At the DFT (LDA) level, BaMg2Cu2 in I4/mmm, no. 139 (+1.5% uniaxial strain parallel to [001]) (remark: doubtful) shows an energy relative to the unstrained cell of 0.459 meV/atom.
According to DFT-HSE06, Rb3NaAuICl2 in Pm, no. 6 (shear strain of +0.75% between the [100] and [010] directions) (remark: without LO-TO splitting) has a highest zone-center phonon frequency of 141 cm⁻¹.
According to DFT-PBEsol, Ti2Ge in I4/mmm, no. 139 has a resistivity times mean free path, ρλ (along c) of 13.79 10⁻¹⁶ Ω m² and an energy relative to the P-62m structure of 27.41 meV/atom.
Experiment gives SrO (Fm-3m) at ambient pressure an electron mass of 0.77 m_e (polaron, Hall mobility). According to DFT-PBEsol, rock-salt SrO (at 12 GPa) has a mean electron effective mass of 0.47 electron masses.
According to EAM (force field), Zr4PdAu in I422, no. 97 has an elastic constant C11 of 121.9 GPa, an elastic constant C12 of 147.5 GPa, an elastic constant C13 of 112.2 GPa, an elastic constant C33 of 166.5 GPa and an elastic constant C44 of 26.69 GPa.
At the PET-OMat-S (machine-learned potential) level, Nb2Cr3Mo in R-3m, no. 166 ((0001) biaxial strain, ε = -1%) (remark: without LO-TO splitting) shows a highest zone-center phonon frequency of 381 cm⁻¹.
At the r2SCAN+rVV10 level, CuCd2InSe4 in Cm (+1% biaxial strain in the (010) plane) shows a volume of 26.5 Å³ per atom.
At the DFT (LDA) level, RbNaAuBi in Ama2, no. 40 shows a volume of 30.9 Å³ per atom.
According to DFT-r2SCAN, NaIrSSe in R3m has a volume of 19.4 Å³ per atom.
At the Stillinger-Weber (force field) level, CdZn4Se3Te2 in R3m shows a volume of 25.8 Å³ per atom.
According to HISS, InBiO4 in Cmmm, no. 65 has a theoretical smallest direct gap of 2.188 eV and a hole mass (harmonic mean over directions) of 1.466 m_e.
According to r2SCAN+D3(BJ), BaAs2O4 in R-3m, no. 166 has a formation energy of -1.56 eV per atom.
At the DFT-PBEsol level, CoNiAu2Sn8 in I4/mmm, no. 139 shows a density of states within about 0.4 eV of the Fermi level of 0.493 states/eV per atom, a highest zone-centre vibration of the computed cell of 167.1 cm⁻¹ and an energy of mixing from CoAuSn4 and NiAuSn4 in the P4/mmm structure of -1.948 meV/atom.
At the r2SCAN+D3(BJ) level, MgZnPb2Br8 in C2/m, no. 12 (-3% uniaxial strain parallel to [010]) shows a volume of 30.1 Å³ per atom.
According to Stillinger-Weber (force field), Hg2Zn4TeSSe4 in C2, no. 5 (shear strain of +1.2% between the [100] and [010] directions) has a lowest optical phonon at the zone centre (negative if imaginary) of 62.79 cm⁻¹.
According to PET-OMat-S (machine-learned potential), Y3PtZn3Si2 in P-62m, no. 189 has a lowest optical phonon at the zone centre (negative if imaginary) of 100.7 cm⁻¹.